DFT results

Compound & Symmetry & System & Theory & Result \\
\hline
ZrTiSn$_2$Se$_2$ & P4mm, tetragonal & - & GGA-PBEsol & density of states within about 0.2 eV of the Fermi level 0.397 states/eV per atom; shear modulus (Hill average) 45.36 GPa; Young's modulus (Hill average) 118.6 GPa; elastic constant C11 171.7 GPa; elastic constant C12 84.18 GPa; elastic constant C13 49.34 GPa \\
LaTaN$_2$O & Fmmm, orthorhombic & (001) biaxial strain, ε$_∥$ = +1.5%, ε$_⊥$ = 0 & GGA-PBEsol & hole mass (harmonic mean over directions) 0.301 m_e; energy relative to the unstrained cell 8.438 meV/atom; mean in-plane stress, positive in tension 7.006 GPa \\